DFT results

nickel monosilicide in Pnma, orthorhombic, randomly distributed substitutional P on Si sites, 12% of Si sites, equivalent to 6.2 per 100 total lattice sites by LDA on PBEsol geometries -> electronic density of states at the Fermi energy, N(EF) 0.32 states/(eV atom)
amorphous In-Ga-Zn-O (In:Ga:Zn = 1:4:1), Ga atom (bonded to 4 O; 2.93 Å from the defect) at interstitial H (charge -1; as a hydroxyl; nearest metals Ga at 2.4 Å, Ga at 2.5 Å, Ga at 2.9 Å, In at 3.1 Å and Ga at 3.3 Å) by LAK on r2SCAN geometries (remark: such values missed their lab check; a learned potential made the glass; metals trap two of the electrons, and in HSE06 such forms are almost never as stable as charge +1; the sign means little, as η is near 1) -> ⁷¹Ga quadrupolar coupling constant C_Q 20.1 MHz
bare C54 TiSi2(001) surface, MoO2Cl2 adsorbed on a full inhibitor layer of 3-hexyne (bound by hexyne → C6H9* + H*; 2.6 per nm²), in-plane cell area 1.57 nm², pressure of the gas 10 Pa by transition-state theory on rev-vdW-DF2//r2SCAN+rVV10 (remark: not checked against measurements; the slab has a lower form; with estimated vibrations) -> log10(equilibrium coverage) of the molecularly adsorbed species at 400 °C, as a fraction of sites and with reactions neglected 0.0
gas-phase dissociation SiH3(iBu) → SiH3 + iBu by ωB97M-V//ωB97X-D3(BJ) (remark: not checked against measurements) -> BDE at 0 K 3.66 eV
diamond-cubic Ge in Fd-3m, La on Ge's site, with the pure elements as reservoirs by r2SCAN with HSE06 band edges (remark: an unsure finite-size correction; not converged with the cell's size; not checked against measurements) -> formation energy with the Fermi level at midgap 0.81 eV, thermodynamically stable charge state at EF = E_VBM + Eg/2 1 e
wurtzite GaN in P63mc, In on Ga's site next to interstitial H, charge -1, Cs symmetry, local vibrational mode: the highest of 3, mainly a stretch of In-H by HSE06 at r2SCAN's lattice -> ω_harm (72-site cell, 1 k-point) 1524 cm-1
the aqueous reaction Si(OH)3(OCH2CH3) + H2O → CH3CH2OH + Si(OH)4, undissociated molecules at 1 mol/L in pure water, no explicit solvent by ωB97M-V/C-PCM//B3LYP-D4 (remark: checked against only a few measurements) -> Gibbs free energy change for the reaction at 25 °C -9.5 kJ/mol
the aqueous cleavage of the Sn-O bond of Sn(OH)3-OSn(OH)3 (a cluster model of SnO2) by acid hydrolysis with H3O⁺, 4 further explicit waters, etchant at 1 mol/L, hydrolysis by LC-ωPBE-D3(BJ)/SMD//B3LYP-D4 (remark: this method missed its lab check; the change with temperature is unreliable; the metal has fewer neighbors than in many solids, so may react far more easily than its film; the metal may hold too few waters; ωB97M-V's barriers on metals are below measured ones; forms with a further bridge, which can be much lower, were left out) -> log10 of the reaction rate per bond in 1/s from the Eyring equation at 80 °C with 1 M etchant 6.2, log10 of the reaction rate per bond in 1/s from the Eyring equation at 160 °C with 1 M etchant 7.4
low quartz (silicon dioxide), substitutional S impurity at the O site complexed with interstitial Na, charge state -1 by r2SCAN (remark: such values missed their lab check; the frozen core may make Si's shifts 10 to 20% too large) -> Si 2p EB(defective) − EB(pristine) in the initial-state picture for an atom 2.0 Å from the defect centre -1.74 eV, Si 2p EB(defective) − EB(pristine) in the initial-state picture for an atom 3.1 Å from the defect centre -1.57 eV, Si 2p EB(defective) − EB(pristine) in the initial-state picture for an atom 4.4 Å from the defect centre -1.10 eV, Si 2p EB(defective) − EB(pristine) in the initial-state picture for an atom 4.6 Å from the defect centre -0.15 eV
aqueous cleavage of the Si-O bond of Si(CH3)3-OSi(OH)3 (a cluster model of a silylated oxide or low-k film) by OH⁻ with N(CH3)4⁺, associative mechanism, 3 additional explicit waters, preformed etchant complex at 1 mol/L by PBE0-D3(BJ)/SMD//B3LYP-D4 (remark: this method missed its lab check) -> relative Gibbs energy of the pre-reactive complex (25 °C, separated reactants as zero) -20.2 kJ/mol, free energy of the Si–O bond-forming transition state TS1 relative to the isolated reactants at 25 °C 71.8 kJ/mol, Gibbs free energy of the intermediate (adduct) relative to the separated reactants at 25 °C 59.2 kJ/mol, ΔG_TS2 relative to the free reactants (Si-O breaking, T = 25 °C) 60.3 kJ/mol, free energy of the product complex with respect to the isolated reactants at 25 °C -9.4 kJ/mol
Ga-Zn-O in the amorphous phase (Ga:Zn at. ratio 1:5), O atom (bonded to 1 Ga and 3 Zn at 1.86 to 2.19 Å), quenched structure 1, no defects by LAK on r2SCAN geometries (remark: such values missed their lab check; a learned potential made the glass) -> electric quadrupole coupling constant C_Q of the O-17 nucleus -2.04 MHz
polar o-ZrO2 with 12.5% of the cations replaced by Y and 3.12% of the O sites left vacant as compensation, (001) epitaxial film, +2% biaxial strain, alloy modeled by one Zr28Y4O62 SQS by LDA (remark: not checked against measurements; a more distorted form of the stress-free polar phase is lower) -> a-axis length 5.324 angstrom, cell parameter b 5.157 angstrom, lattice constant c 5.032 angstrom